Calculated properties

| Crystal | Space group | Case | Functional | Theoretical VBM–CBM gap [eV] |
|---|---|---|---|---|
| V3Co | Pm-3n | +3% uniaxial strain along [110] | HSE03 | 0.00 |
| LiSnCl3 | Pm | - | DFT-HSE06 | 4.11 |
| Co7Sn | Fm-3m | - | DFT-r2SCAN | 0.00 |
| AgCu2Al4 | R-3m | at 8 GPa | DFT (LDA) | 0.00 |